First-principles data

- KVCl6 (space group F-43m), (110) surface, 6.8 Å film: LDA ionization energy 7.18 eV
- (010)-oriented K2MgH3F surface (space group Immm, orthorhombic), 10.1 Å thick layer: r2SCAN ionization energy 3.74 eV
- Sr2CeO4 (space group Pbam), (100) surface, 9.1 Å film: PBEsol ionization energy 4.98 eV
- (010)-oriented Cd3S2Te surface (space group Imm2, orthorhombic), 6.4 Å thick layer: r2SCAN+D3(BJ)-ATM+SOC ionization energy 5.32 eV
- (100)-oriented Y2Sc3GaN6 surface (space group C2/m, monoclinic), 13.7 Å thick layer: vdW-DF2 ionization energy 3.49 eV
- (100)-oriented Ga3N2P surface (space group Imm2, orthorhombic), 6.8 Å thick layer: BEEF-vdW ionization energy 5.67 eV
- (11-20)-oriented ZnAlSbTe surface (space group R3m, rhombohedral), 8.7 Å thick layer: LAK ionization energy 5.23 eV
- BSe (space group R3m, rhombohedral), sheet, 1-layer: r2SCAN+D3(BJ) ionization energy 5.85 eV